Simulation summary

At the MS2 level, hexagonal TiN [P-6m2, #187] (remark: doubtful: it includes the strain energy of another functional's geometry) shows a ΔHf of -1.51 eV/atom. As measured, TiN (Fm-3m) has a formation enthalpy of -334 kJ/mol.
According to DFT-PBEsol, orthorhombic Co₄Ni₅Pt [Amm2, #38] (+3.6% shear deformation between [100] and [001]) has a magnetization M of 1.03 μ_B/atom.
According to DFT-r2SCAN, Ta2Se3 [P21/m] (-1.5% biaxial strain in the (100) plane) has a longest Se–X distance (X = first-shell neighbor) of 3.030 Å and a lattice strain Δd/d0 of the (100) planes of 0.945 %.
According to DFT-r2SCAN, trigonal ScAl₆GaN₈ [P3m1, #156] has a length of lattice vector a of 3.157 Å, a c of 20.39 Å, a volumetric mass density of 3.666 g/cm^3 and a mean nearest-neighbour (NN) spacing of 1.906 Å.